| Formula | Symmetry | Case | Theory | Remark | γ_surf [J/m²] |
|---|---|---|---|---|---|
| orthorhombic tantalum monoboride (TaB) | Cmcm, No. 63 | (100) slab, 6.5 Å thick film | r2SCAN meta-GGA | - | 4.32 |
| orthorhombic CuHgSI | Pna21, No. 33 | (010) slab, 4.2 Å thick film | r²SCAN+SOC | doubtful: it includes the strain energy of another functional's geometry | 0.20 |
| orthorhombic Ni2CuAl | Pmmm, No. 47 | (110) slab, 10.3 Å thick film | optPBE-vdW | - | 1.67 |
| Rh5Zn | P4/mmm | (101) surface, 13.1 Å film | HSE06 hybrid DFT | doubtful: it includes the strain energy of another functional's geometry | 2.33 |
| SrLaIr2Ge4 | Amm2 | (010) surface, 11.0 Å film | r²SCAN+SOC | doubtful: it includes the strain energy of another functional's geometry | 1.20 |
| beta-strontium cyanamide | - | (10-10) slab, 3.4 Å thick film | HSE06 hybrid DFT | - | 0.71 |
| tetragonal MnCo4Ge6 | I-42m, No. 121 | (001) slab, 8.5 Å thick film | HISS | doubtful: it includes the strain energy of another functional's geometry | 1.20 |
| monoclinic GaAl3N2P2 | Cm, No. 8 | (010) slab, 8.6 Å thick film | PET-OMAD-S (machine-learned potential) | - | 0.43 |
| tetragonal cesium uranate (Cs2UO4) | I4/mmm, No. 139 | (100) slab, 10.9 Å thick film | DFT (PBEsol) | - | 0.50 |
| monoclinic Rb3BAs2 | C2/c, No. 15 | (110) slab, 13.0 Å thick film | HISS | doubtful: it includes the strain energy of another functional's geometry | 0.21 |
| hexagonal Pt2Si3 | P63/mmc, No. 194 | (10-10) slab, 10.1 Å thick film | DFT-LDA | doubtful: it includes the strain energy of another functional's geometry | 2.11 |
| Fe5B2 | Cmmm | (100) surface, 7.2 Å film | r2SCAN meta-GGA | - | 3.02 |
| tetragonal Ti2Nb2CN3 | P4mm, No. 99 | (110) slab, 10.8 Å thick film | r²SCAN+rVV10 | - | 1.65 |
| tetragonal SrAgIn2Sn | I4mm, No. 107 | (100) slab, 6.9 Å thick film | r2SCAN meta-GGA | - | 0.62 |
| tetragonal LiUN2 | I41/amd, No. 141 | (001) slab, 8.3 Å thick film | r2SCAN meta-GGA | doubtful: it includes the strain energy of another functional's geometry | 0.90 |
| monoclinic Sc3NO3 | P21/m, No. 11 | (010) slab, 4.7 Å thick film | r2SCAN meta-GGA | - | 1.94 |